Relaxed structures from a DFT study of interstitial In near the interface of amorphous HfO2 on amorphous InGaZn4O7

They can include metastable forms and reference structures, such as a clean host or a free molecule. Learned potentials proposed many of the starting structures, and made any amorphous part.

A periodic cell (Ga11Hf40In11O157Zn44), relaxed in r2SCAN:
263
Lattice="11 0 0 0 11 0 0 0 26.5684" pbc="T T T"
O 4.403 8.596 0.079
O 2.957 6.444 0.641
O 10.947 7.108 0.572
In 1.371 2.568 0.829
O 6.763 8.946 0.873
O 9.686 9.472 0.895
Zn 0.073 10.806 1.012
Zn 7.312 7.083 1.104
O 1.866 9.984 1.145
O 6.131 5.53 1.286
Zn 2.842 8.364 1.337
Zn 5.833 1.809 1.455
O 1.272 4.511 1.525
O 5.163 10.979 1.45
In 7.954 10.492 1.591
Zn 3.283 0.086 1.983
O 10.766 1.569 1.989
Zn 4.362 5.901 1.959
Zn 10.128 7.9 2.211
O 7.698 1.435 2.3
O 2.532 1.838 2.433
Zn 5.497 9.151 2.431
O 5.247 3.291 2.538
O 8.828 4.098 2.642
Zn 6.849 4.33 2.664
Ga 9.209 2.334 2.777
O 8.376 7.227 2.761
O 4.211 7.787 2.779
Zn 1.359 5.129 3.333
O 6.994 9.929 3.535
O 3.356 5.435 3.635
Zn 0.891 1.824 3.678
In 3.618 3.185 3.75
O 0.031 6.491 3.675
O 3.922 10.516 3.815
O 10.24 9.139 3.908
In 8.959 5.68 4.095
Zn 5.7 0.206 4.312
Ga 3.582 7.135 4.435
O 9.87 1.822 4.494
O 1.627 3.468 4.494
Zn 8.172 8.734 4.511
O 6.995 4.829 4.57
O 2.132 8.353 4.59
Zn 10.081 10.893 4.733
Ga 0.351 7.905 4.823
O 1.21 0.285 5.026
O 4.903 2.004 4.988
Ga 2.696 10.072 5.055
Zn 6.249 3.31 5.429
O 8.114 7.165 5.629
O 4.811 7.282 5.804
O 9.902 4.908 5.86
Zn 6.455 6.111 6.016
O 8.778 10.277 6.044
Zn 9.436 3.008 6.128
Zn 0.937 4.505 6.153
O 5.974 10.811 6.271
O 2.042 6.014 6.405
Ga 1.027 1.35 6.562
O 7.632 2.378 6.642
O 10.861 7.914 6.572
Zn 4.517 1.149 6.704
O 3.472 9.874 6.72
O 5.243 4.576 6.776
Zn 5.28 8.984 6.775
Ga 7.614 0.469 6.856
O 0.231 2.906 7.008
Zn 3.819 5.826 7.137
In 9.324 6.477 7.255
O 2.662 1.266 7.398
Zn 10.062 9.517 7.433
O 10.828 0.326 7.566
Zn 1.427 7.239 7.896
O 7.537 5.495 7.974
In 6.376 3.685 8.344
Ga 2.676 10.528 8.329
O 4.972 2.061 8.36
O 6.137 8.309 8.376
O 1.445 9.141 8.565
O 7.635 0.279 8.671
O 9.107 8.301 8.727
O 10.776 6.136 8.829
O 3.353 6.886 8.766
Zn 3.09 2.419 9.136
Ga 10.977 1.207 9.175
O 2.158 4.077 9.364
Zn 5.866 0.934 9.615
Zn 0.251 4.405 9.616
In 6.723 6.487 9.625
Zn 4.453 8.333 9.578
O 4.091 10.286 9.589
O 1.71 0.691 9.732
In 7.505 9.441 9.773
O 10.219 2.69 9.857
O 5.32 4.944 10.044
O 6.984 2.812 10.165
Ga 9.882 7.302 10.163
O 10.039 10.985 10.274
Zn 8.373 1.512 10.397
In 3.288 5.509 10.385
In 0.687 9.739 10.386
O 8.482 6.242 10.794
O 6.124 8.06 10.89
O 3.957 2.139 10.985
O 6.85 0.076 11.07
O 0.41 7.781 11.053
Zn 5.564 3.387 11.355
O 8.827 8.859 11.392
In 3.624 0.08 11.535
O 3.679 7.337 11.543
O 10.851 4.576 11.655
Zn 10.675 2.622 11.833
O 1.872 10.024 12.098
Zn 9.397 10.561 12.131
Zn 9.123 5.167 12.2
Zn 2.035 8.05 12.161
O 9.084 1.528 12.33
O 2.646 4.738 12.276
Zn 2.728 2.721 12.409
Ga 5.13 7.975 12.519
O 4.83 9.782 12.714
Zn 8.076 7.837 12.798
Zn 6.505 10.811 12.938
O 1.018 1.913 13.013
Zn 0.907 5.37 13.051
O 5.263 3.897 13.225
O 6.402 6.962 13.443
O 3.807 0.992 13.476
O 8.324 4.117 13.602
O 1.454 7.131 13.714
O 9.41 6.651 13.795
O 10.264 9.939 13.781
Zn 1.071 10.936 13.768
O 6.639 1.561 13.902
Ga 8.342 2.274 13.864
Zn 3.687 4.946 13.908
Zn 6.593 5.041 13.936
O 7.367 9.445 14.089
Zn 10.746 8.051 14.204
O 2.978 3.151 14.492
Zn 4.072 10.251 14.61
Hf 4.873 2.191 14.726
O 0.005 4.377 14.654
O 4.483 8.169 14.751
Hf 1.131 2.725 15.031
O 2.186 9.729 14.962
O 9.389 1.531 15.205
Hf 8.81 10.282 15.327
Hf 9.314 5.264 15.394
Hf 2.536 7.701 15.448
O 3.106 5.753 15.54
O 1.023 0.88 15.636
O 7.277 5.851 15.621
Hf 6.455 7.758 15.569
O 4.787 0.645 16.052
O 5.103 3.768 16.073
O 0.577 7.754 16.067
O 8.46 8.324 16.105
O 8.261 3.743 16.25
O 7.576 0.38 16.5
O 10.333 9.934 16.525
O 1.803 3.33 16.862
Hf 1.353 10.307 16.922
O 5.406 6.553 17.033
O 5.866 9.079 16.989
Hf 8.764 2.008 17.226
Hf 3.388 4.597 17.213
O 9.796 6.001 17.2
O 2.841 8.723 17.243
Hf 6.618 4.662 17.393
Hf 10.104 8.02 17.44
Hf 5.883 0.034 17.676
O 2.007 0.71 18.123
O 10.24 3.46 18.099
Hf 4.463 7.896 18.211
O 10.204 0.957 18.259
O 7.254 2.817 18.311
O 3.017 6.206 18.38
O 4.915 4.229 18.543
Hf 0.913 2.289 18.553
O 0.318 9.378 18.633
O 7.663 5.77 18.773
O 8.748 8.636 18.896
O 7.538 0.276 18.974
O 4.74 9.851 18.96
O 5.107 1.455 19.22
O 2.343 3.776 19.243
Hf 9.552 5.069 19.217
O 0.344 6.846 19.36
Hf 9.384 10.56 19.585
O 5.634 7.397 19.83
Hf 4.201 3.183 20.129
Hf 1.853 5.64 20.14
Hf 7.22 1.954 20.313
Hf 7.67 7.651 20.287
O 8.645 3.609 20.388
Hf 1.07 8.717 20.371
O 0.643 1.957 20.538
O 2.404 10.262 20.591
Hf 4.362 10.927 20.566
O 10.954 4.635 20.742
O 2.762 7.54 20.663
O 9.006 1.101 20.821
O 9.005 6.379 20.934
O 5.917 3.373 21.121
O 10.895 10.3 21.061
O 3.353 1.617 21.223
O 3.594 4.963 21.221
O 8.374 9.482 21.271
O 6.189 0.474 21.408
Hf 10.018 2.711 21.589
Hf 4.707 7.338 21.679
Hf 1.591 0.665 21.879
O 4.731 9.406 21.892
O 6.734 7.948 22.144
O 10.975 7.946 22.07
O 1.416 5.894 22.329
Hf 10.223 5.876 22.497
O 5.778 5.848 22.631
O 7.886 2.503 22.657
Hf 6.631 10.001 22.699
O 10.832 1.121 22.942
O 1.753 3.195 22.936
Hf 9.931 9.828 22.879
Hf 6.568 4.034 22.979
O 1.597 9.7 23.069
O 10.329 3.917 23.22
Hf 2.958 4.626 23.164
O 8.301 5.452 23.438
O 3.591 7.262 23.374
Hf 1.56 7.677 23.473
O 8.313 10.856 23.539
O 4.644 3.45 23.626
O 2.32 0.952 23.839
O 8.866 8.225 23.776
Hf 7.13 7.044 24.089
O 5.754 0.561 24.208
Hf 0.561 2.423 24.483
O 10.966 6.692 24.493
O 6.095 8.857 24.476
Hf 7.775 1.467 24.648
O 10.757 9.673 24.801
Hf 4.058 1.86 24.85
Zn 9.167 4.098 24.919
O 2.457 5.644 24.858
O 7.206 3.545 24.967
O 9.559 2.072 25.1
Hf 1.84 10.388 25.121
O 5.614 6.071 25.226
O 2.132 8.343 25.304
Hf 3.93 7.11 25.461
O 2.42 2.898 25.588
O 3.698 0.007 25.743
Hf 9.843 8.075 25.671
O 0.019 4.059 25.78
O 8.184 6.969 25.909
Hf 5.595 10.163 26.018
O 0.794 0.904 26.054
Zn 5.921 4.367 26.25
O 7.336 0.329 26.281
O 5.136 2.568 26.352
Hf 1.095 5.645 26.424

A periodic cell (Ga22Hf80In23O314Zn88, charge +3), relaxed in HSE06:
527
Lattice="11 11 0 -11 11 0 0 0 26.5684" pbc="T T T"
O -6.616 8.646 0.114
O 4.41 8.621 0.097
O -0.041 7.126 0.54
O 2.962 6.483 0.604
O -0.041 18.124 0.562
O 2.954 17.5 0.655
In 1.409 2.552 0.832
O -4.215 8.973 0.853
O 6.78 8.974 0.91
O -1.279 9.501 0.859
In 1.495 13.533 0.862
O -1.286 20.501 0.899
Zn 0.162 10.802 1.026
Zn 0.141 21.809 1.033
Zn -3.687 7.097 1.074
Zn -3.653 18.11 1.109
O -4.854 5.544 1.323
Zn 2.844 8.399 1.336
O -4.847 16.555 1.29
Zn -8.173 8.396 1.354
O -5.831 11.01 1.45
Zn -5.089 12.818 1.382
O 1.289 4.51 1.461
O -9.156 9.986 1.48
O 1.864 9.993 1.481
In -3.009 10.52 1.516
O 5.154 10.987 1.511
Zn 5.872 12.808 1.454
O 1.332 15.494 1.516
In 7.982 10.516 1.571
Zn 4.398 6.032 1.922
O -0.166 1.595 2.02
O -0.123 12.601 1.979
Zn 4.383 16.997 1.957
Zn -7.684 11.118 2.058
Zn -0.824 7.916 2.165
Zn 3.318 11.076 2.189
O -3.19 12.449 2.233
Zn -0.816 18.939 2.201
O 7.782 12.43 2.303
Zn -5.476 9.202 2.402
O -8.411 12.892 2.445
Zn 5.538 9.181 2.478
O 2.615 12.878 2.51
O -5.602 14.203 2.621
O 5.359 14.251 2.619
O -2.104 15.134 2.626
Zn -4.084 15.353 2.623
O -2.131 4.105 2.701
Zn -4.108 4.374 2.708
O -2.573 7.216 2.748
Ga -1.696 13.371 2.691
Ga -1.728 2.345 2.775
O -6.76 7.847 2.808
O 4.216 7.846 2.789
O -2.559 18.252 2.794
Zn 1.449 5.194 3.211
Zn 1.478 16.164 3.299
O -3.928 9.958 3.499
O 3.433 5.469 3.603
O 7.041 9.953 3.584
Zn 0.964 1.86 3.707
O 0.091 6.517 3.672
Zn 0.963 12.875 3.727
In -7.308 14.226 3.705
O 3.46 16.482 3.683
O 0.127 17.509 3.7
In 3.719 14.213 3.786
O -0.765 9.167 3.906
O -6.986 10.545 3.873
O 3.984 10.571 4.039
O -0.692 20.154 3.957
In -1.966 5.69 4.11
In -1.963 16.681 4.083
Zn -2.814 8.602 4.287
Zn -5.204 11.248 4.298
O 1.696 3.551 4.426
Zn 5.782 11.207 4.434
O -1.06 12.883 4.419
O -1.062 1.847 4.513
Ga 3.607 7.16 4.457
Zn 8.21 8.681 4.459
O 1.732 14.527 4.512
O -3.941 15.845 4.544
Ga 3.75 18.174 4.482
O -3.922 4.876 4.637
O 2.157 8.38 4.593
Zn -0.856 10.948 4.664
Zn 10.122 10.921 4.744
Ga 0.375 7.962 4.784
Ga 0.418 18.928 4.831
O 2.242 19.332 4.844
O -6.09 13.049 5.042
Ga -8.215 10.103 5.094
O -9.684 11.341 5.103
O 1.267 11.324 5.125
O 5.009 13.061 5.072
Ga 2.71 10.057 5.19
Zn -4.712 14.334 5.381
Zn 6.344 14.363 5.498
O -2.736 7.221 5.647
O 4.952 7.479 5.646
O -5.956 7.411 5.746
O -2.853 18.14 5.658
Zn -4.633 17.187 5.799
Zn 0.999 4.665 5.924
O -0.997 4.961 5.855
O -1.036 15.927 5.861
Zn -1.476 13.998 6.046
Zn -1.478 3.062 6.084
Zn -4.461 6.149 6.085
O 8.849 10.331 6.086
Zn 0.964 15.498 6.118
O -1.904 10.608 6.223
O -4.832 10.859 6.241
O 2.241 6.07 6.383
O 6.014 10.845 6.451
O 0.054 7.965 6.588
O 2.18 16.902 6.562
O -0.05 18.859 6.61
Ga 1.118 1.34 6.667
Zn -5.477 9.04 6.687
O -7.345 10.035 6.747
Zn -6.437 12.076 6.683
Ga 1.185 12.363 6.675
O -3.298 13.463 6.668
Zn 5.258 9.012 6.793
Zn 4.663 12.287 6.805
O 7.755 13.408 6.755
O -5.652 15.654 6.807
O 0.375 2.971 6.93
O 3.244 9.611 6.924
Ga -3.27 11.573 6.915
O 5.381 15.542 6.925
Ga 7.704 11.49 6.968
O 0.28 13.865 6.973
In -1.642 17.462 7.248
In -1.523 6.585 7.293
Zn -0.771 9.6 7.415
Zn -0.935 20.491 7.421
Zn 3.664 5.346 7.467
O 2.851 12.237 7.489
Zn 3.744 16.327 7.499
Zn 1.885 7.585 7.646
O -8.271 12.314 7.563
Zn 1.814 18.44 7.592
O 0.04 0.222 7.679
O 0.404 11.18 7.888
O -3.323 5.549 7.974
O -3.265 16.33 8.233
In -4.552 14.606 8.261
O 6.232 8.311 8.396
O -4.584 8.397 8.36
Ga -8.212 10.546 8.384
O -5.811 12.963 8.355
In 6.644 14.669 8.417
Ga 2.489 10.512 8.491
O 5.276 13.06 8.497
O 1.702 20.05 8.563
Zn 0.619 3.885 8.702
O -0.298 5.599 8.722
O 8.065 11.19 8.725
O -3.305 11.29 8.725
O -1.79 19.16 8.719
O -1.585 8.427 8.784
O 2.57 4.183 8.897
O 3.494 6.887 8.9
O 3.613 17.89 8.923
O 1.505 9.001 8.973
Zn -7.605 13.465 9.132
O 2.663 15.221 9.061
O -0.607 16.654 9.052
Zn 3.3 13.383 9.2
Ga 0.123 0.893 9.384
Zn -6.3 8.405 9.414
Zn 4.511 8.417 9.524
Zn -5.19 11.569 9.517
Ga 0.21 12.086 9.505
In -4.146 6.521 9.595
O -6.737 10.297 9.572
In -4.428 17.445 9.629
In 7.59 9.362 9.732
O 4.031 10.29 9.664
Zn -2.093 15.378 9.688
O -0.3 2.561 9.812
In -3.256 9.401 9.79
Zn 5.448 11.703 9.811
O -9.124 11.404 9.906
O -0.433 13.755 9.924
O 1.985 11.919 9.972
In 0.823 15.494 10.014
O -5.729 15.84 9.99
O -3.58 14.105 10.147
O 5.57 15.888 10.068
In -0.075 8.993 10.343
Ga -1.219 18.201 10.279
O 10.229 10.681 10.434
O -0.917 10.982 10.411
Zn 8.225 12.319 10.376
O 7.428 14.098 10.386
In 0.828 20.396 10.397
In 3.249 5.508 10.467
Ga -0.683 5.923 10.459
Zn -2.764 12.361 10.473
In 3.67 16.546 10.512
O -2.648 17.027 10.801
O -2.519 6.138 10.893
O -4.982 7.949 10.865
O 5.936 7.973 10.905
O 6.795 10.984 10.938
O 0.527 18.409 10.927
O -6.934 13.102 10.96
O 4.186 13.06 11.024
O 0.486 7.149 11.125
O -4.12 11.003 11.078
Zn -5.338 14.403 11.328
O -2.161 19.596 11.332
Zn 5.683 14.308 11.402
O -2.068 8.901 11.499
In -7.443 11.026 11.529
Zn -2.529 4.264 11.596
In 3.206 10.944 11.592
O -0.545 4.524 11.684
Zn -0.245 2.57 11.778
O -0.408 15.565 11.81
O 2.249 15.555 11.779
O 1.502 9.785 11.985
Zn -0.448 13.605 11.993
O 2.283 4.585 12.072
O -9.015 9.711 12.088
O 3.66 6.893 12.152
Zn 1.989 7.929 12.227
Zn 9.355 10.439 12.204
O 9.063 12.511 12.222
Zn -1.582 10.62 12.287
O 3.806 17.756 12.267
Zn 2.144 18.802 12.26
O -2.026 12.559 12.38
Zn 2.747 13.648 12.36
Zn -8.24 13.673 12.384
Zn -2.062 16.313 12.466
Zn -2.633 7.385 12.561
Ga -5.767 7.944 12.629
Ga 5.099 7.952 12.623
O -6.186 9.731 12.644
O 4.678 9.759 12.676
Zn 6.276 10.911 12.81
O 1.044 1.81 12.967
Zn -4.545 10.792 12.966
O 0.99 12.852 12.989
Zn -2.908 18.977 13.014
Zn 0.479 5.463 13.107
O -5.838 15.018 13.122
O 5.162 15.047 13.153
Zn 0.769 16.304 13.163
O -4.384 7.03 13.443
O -7.25 11.953 13.437
O -2.801 4.058 13.51
O 3.629 11.974 13.454
Zn 3.469 5.135 13.582
O 6.441 7.108 13.61
O 7.712 9.869 13.608
Zn -9.886 10.864 13.741
O 6.477 12.669 13.709
O -2.831 15.134 13.744
Zn 3.622 16.171 13.73
O 1.365 7.106 13.846
Zn 1.003 10.864 13.767
O -4.468 12.627 13.811
Ga 8.259 13.227 13.78
O 1.404 18.007 13.798
O -0.623 20.868 13.764
Zn -4.433 5.084 13.943
O -1.422 6.611 13.902
O -0.815 9.96 13.921
O -1.606 17.659 13.903
Ga -2.761 13.291 13.95
Zn -4.592 16.048 14.117
O -3.808 9.581 14.304
O 2.905 14.303 14.287
Zn -0.211 19.042 14.303
O 2.969 3.208 14.404
Zn -0.283 8.108 14.402
Zn -6.897 10.23 14.613
O -0.081 4.241 14.651
O -6.478 8.16 14.74
Zn 4.015 10.29 14.672
Hf -6.199 13.226 14.694
Hf 4.764 13.268 14.663
O -0.092 15.293 14.7
O 4.481 8.253 14.854
O 2.151 9.703 14.936
Hf 1.147 2.687 14.967
O -8.785 9.697 14.954
Hf 1.124 13.698 15.005
O 9.292 12.496 15.119
O -1.685 12.548 15.243
Hf 8.803 10.38 15.263
Hf -1.712 5.227 15.402
O 3.147 5.766 15.408
Hf -2.264 10.317 15.417
Hf 2.533 7.702 15.501
Hf -1.761 16.221 15.495
O 3.093 16.757 15.508
Hf 2.572 18.707 15.522
O -3.721 5.865 15.619
Hf -4.479 7.826 15.558
O -9.996 11.859 15.6
O 0.989 11.861 15.605
O -3.784 16.843 15.748
Hf 6.297 7.698 15.774
O 8.325 8.436 15.978
O -6.254 11.684 16.026
O 4.764 11.701 15.984
O -5.86 14.786 16.01
O 5.047 14.759 16.026
O -2.513 8.324 16.128
O 0.608 18.834 16.142
O -2.817 3.712 16.204
O 0.617 7.932 16.213
O -2.794 14.738 16.348
O 7.501 11.391 16.45
O -3.502 11.481 16.525
O -0.701 20.973 16.471
O -0.766 9.998 16.67
O 1.809 3.312 16.798
O 1.855 14.292 16.792
Hf -9.671 10.299 16.901
Hf 1.287 10.298 16.922
O -5.598 6.571 17.021
O -5.127 9.107 17.007
Hf 3.371 4.607 17.071
O 5.276 6.562 17.143
O 5.83 9.102 17.095
O -1.174 6.011 17.171
Hf 8.686 13.008 17.21
Hf 3.373 15.631 17.194
O -1.25 17.094 17.207
O -8.124 8.758 17.257
O 2.836 8.798 17.265
Hf -2.295 13.013 17.313
Hf -4.412 4.687 17.362
Hf -0.998 19.116 17.38
Hf -0.909 8.029 17.528
Hf -4.423 15.649 17.492
Hf -5.163 11.078 17.68
Hf 5.829 11.062 17.67
O -0.803 3.464 18.041
O -9.055 11.717 18.093
O 1.945 11.726 18.093
O -0.738 14.539 18.083
O -0.856 0.978 18.23
O 2.877 6.185 18.223
Hf -6.496 7.913 18.216
O -0.818 12.046 18.323
O 7.226 13.846 18.301
Hf 4.301 7.916 18.367
O -3.787 13.865 18.399
O 3.009 17.248 18.357
Hf 0.873 2.309 18.511
Hf 0.907 13.328 18.54
O -6.182 15.213 18.483
O 4.894 15.247 18.506
O 0.248 20.395 18.603
O -3.347 5.762 18.716
O 0.286 9.438 18.705
O -3.354 16.785 18.796
O -2.289 8.685 18.918
O 7.509 11.318 18.928
O -2.303 19.674 18.865
O -6.236 9.859 18.982
O 4.675 9.906 18.984
O -3.45 11.358 18.965
O 2.274 3.774 19.222
Hf -1.503 5.044 19.188
O -5.939 12.459 19.209
O 5.099 12.491 19.223
O 2.334 14.826 19.19
Hf -1.459 16.101 19.24
O 0.342 6.938 19.364
O 0.358 17.877 19.406
Hf -1.615 10.599 19.597
Hf 9.355 10.594 19.568
O -5.358 7.41 19.852
O 5.666 7.453 19.852
Hf 1.843 5.663 20.041
Hf -6.856 14.192 20.098
Hf 4.185 14.235 20.117
Hf 1.855 16.681 20.132
Hf -3.34 7.709 20.322
Hf 7.669 7.702 20.307
Hf 7.186 12.978 20.295
Hf 1.041 19.728 20.342
O -2.378 3.61 20.367
O 2.906 7.613 20.383
Hf 1.087 8.763 20.39
Hf -3.797 12.976 20.378
O -2.348 14.634 20.407
O 0.594 1.976 20.504
O -8.619 10.277 20.54
O 0.642 13.011 20.535
O 2.399 10.319 20.584
Hf -6.665 10.942 20.561
Hf 4.351 10.99 20.578
O -0.069 4.678 20.696
O 2.749 18.566 20.671
O 8.964 12.113 20.813
O -0.053 15.668 20.753
O -2.017 6.396 20.892
O -2 12.12 20.864
O -1.994 17.418 20.929
O -0.128 21.321 21.035
O 3.555 4.995 21.137
O -0.108 10.343 21.078
O -5.137 14.407 21.102
O 5.903 14.408 21.11
O -7.693 12.633 21.189
O 3.327 12.681 21.188
O 3.572 15.975 21.219
O -2.64 9.514 21.282
O 8.368 9.508 21.261
O -4.846 11.486 21.412
O 6.181 11.512 21.413
Hf -1.017 2.713 21.58
Hf -0.973 13.737 21.589
Hf -6.311 7.378 21.691
Hf 4.713 7.429 21.678
Hf -9.445 11.677 21.816
O -6.303 9.434 21.908
O 4.717 9.472 21.919
Hf 1.582 11.712 21.857
O -0.066 8.006 22.083
O -0.038 18.987 22.069
O 1.424 6.025 22.23
O -4.291 7.99 22.164
O 6.722 8.002 22.171
O 1.403 16.933 22.336
Hf -0.768 5.893 22.419
Hf -0.777 16.897 22.482
O 5.716 5.899 22.624
O -3.191 13.523 22.64
O -5.248 5.886 22.66
Hf -4.42 10.036 22.735
Hf 6.596 10.058 22.734
O 7.879 13.539 22.66
O -0.167 1.169 22.919
Hf -1.122 9.875 22.859
Hf -1.103 20.852 22.852
O 1.763 3.337 22.978
O -9.398 9.747 23.011
O 1.66 9.718 23.01
O -0.154 12.158 22.961
O 1.725 14.265 22.994
Hf -4.467 15.091 22.952
Hf 6.555 15.067 22.965
Hf 2.99 4.75 23.105
O -0.683 3.955 23.172
O -0.715 14.948 23.215
Hf 2.953 15.681 23.176
O 3.529 7.302 23.319
O -2.713 5.5 23.401
O -2.737 16.505 23.411
O 3.56 18.262 23.371
Hf 1.491 7.723 23.505
O -2.728 10.9 23.545
O 8.298 10.891 23.544
Hf 1.539 18.718 23.461
O -6.381 14.515 23.623
O 4.63 14.488 23.635
O -2.197 8.305 23.811
O -8.686 12.03 23.772
O 2.384 12 23.779
O -2.155 19.275 23.789
Hf -3.888 7.069 24.098
Hf -3.877 18.089 24.101
O -5.284 11.587 24.209
O 5.747 11.597 24.222
Hf 0.566 2.494 24.459
O -0.068 6.709 24.474
O -4.973 8.874 24.488
O 6.056 8.894 24.497
Hf 0.539 13.471 24.512
O -0.037 17.734 24.478
Hf -3.257 12.523 24.628
O -0.191 9.636 24.72
Hf 7.781 12.511 24.651
O 2.432 5.728 24.815
Hf -6.969 12.918 24.838
O -0.228 20.682 24.753
Zn -1.845 4.155 24.873
Hf 4.074 12.892 24.858
O -3.815 14.596 24.936
Zn -1.859 15.14 24.909
O 2.46 16.683 24.889
Hf 1.862 10.447 24.996
Hf -9.176 10.457 24.995
O 7.193 14.584 24.951
O -1.439 2.119 25.077
O -1.471 13.108 25.099
O 5.595 6.127 25.223
O -5.402 6.127 25.267
O 2.157 8.428 25.3
O 2.153 19.435 25.269
Hf 3.916 7.184 25.431
Hf -7.085 7.175 25.464
O 2.399 2.922 25.605
Hf -1.167 8.098 25.645
O 2.412 13.907 25.609
O 0.002 4.106 25.734
O 3.683 11.033 25.749
O -7.349 11.054 25.729
Hf -1.141 19.101 25.654
O -0.005 15.104 25.767
O -2.802 6.958 25.9
O -2.803 18.002 25.911
O 0.809 0.904 26.046
Hf -5.448 10.206 26.018
O 0.823 11.888 26.028
Hf 5.575 10.194 26.057
Zn -5.1 15.419 26.22
O -3.717 11.389 26.271
O 7.311 11.377 26.299
O -5.882 13.621 26.343
Zn 5.916 15.404 26.251
Hf 1.093 5.657 26.381
O 5.132 13.602 26.379
Hf 1.098 16.639 26.437
